First-principles data

Task: estimate the r2SCAN+rVV10 result for rock-salt Al0.67Sc0.33N doped with 16.7 at.% Lu (cation basis) (zero external stress, random alloy modelled by one Al24Sc16Lu8N48 SQS).
Answer: mean Bader charge of Al 2.51 e, mean Bader charge of Sc 1.89 e, mean Bader charge of Lu 1.93 e and mean Bader charge of N -2.21 e

Q: What does r2SCAN+rVV10 give for AlN (wurtzite), Zn content 16.7% and Zr content 16.7% of cation sites ((0001) epitaxial film, -3% biaxial strain, alloy modeled by one Al32Zn8Zr8N48 SQS)?
A: The mean Bader charge of Al is 2.50 e, the mean Bader charge of Zn is 1.08 e, the mean Bader charge of Zr is 2.27 e and the mean Bader charge of N is -2.22 e.

Q: What does r2SCAN+rVV10 give for cubic rocksalt (B1) AlN with magnesium and tin substituting 12.5% and 12.5% of the cations, respectively (zero external stress, random alloy modelled by one Al36Mg6Sn6N48 SQS)?
A: The mean Bader charge of Al is 2.53 e, the mean Bader charge of Sn is 2.27 e, the mean Bader charge of Mg is 1.72 e and the mean Bader charge of N is -2.40 e.

Q: What does r2SCAN+rVV10 give for antipolar orthorhombic HfO2 (space group Pbca) in which aluminum and scandium substitute for 6.25% and 6.25% of the cations, respectively, and 3.12% of the oxygen sites are left empty to compensate (zero external stress, random alloy modelled by one Hf28Al2Sc2O62 SQS)?
A: The mean Bader charge of Al is 2.60 e, the mean Bader charge of Hf is 2.72 e, the mean Bader charge of Sc is 2.12 e and the mean Bader charge of O is -1.38 e.